First-principles data

formula & system & theory & d(P–Ga) at the TS (bond formed) [angstrom] & d(H–As) at the TS (bond formed) [angstrom] & R(P-H) in the transition-state geometry, bond broken [angstrom] & ν$_{i}$(TS), lower bound [cm⁻¹] \\
\hline
clean GaAs(110) (ε$_{∥}$ = −1.5%) & reaction PH3(g) → PH2* + H* (dissociative adsorption; PH2 goes to the Ga atom and H to the As atom) at two bonded surface atoms (bare Ga and bare As), 1.31 nm² surface cell & r²SCAN+rVV10 & 2.36 & 1.73 & 1.85 & 854 \\